compound, case, theory, remark, highest harmonic vibrational wavenumber of the guest in the rigid glass [cm-1], harmonic wavenumber ν̃ of the 2nd highest guest mode in a rigid glass matrix [cm-1]
non-crystalline SiO2, "one Ne atom, at one cell's bottleneck, in a ring of 9 Si and 9 O atoms, centred 2.22 Å from the nearest atom of the undisturbed glass, closest contact Ne to O 2.41 Å, at the transition state", r2SCAN+rVV10, a learned potential made the glass, 280, 130